DFT results

Ti3MoN4 (P63/mmc) by r2SCAN -> net magnetic moment μ 0.00 μB per atom
ScCoB<sub>2</sub> (Cmcm, no. 63) by r2SCAN -> enthalpy of formation -0.64 eV per atom
ZnSiAs2 (R3m), (11-20) surface by r²SCAN+rVV10 -> surface energy σ 0.68 J m⁻²
CaAg (Cmcm, no. 63) by r²SCAN, from the optical spectrum -> free-carrier plasma energy 5.07 eV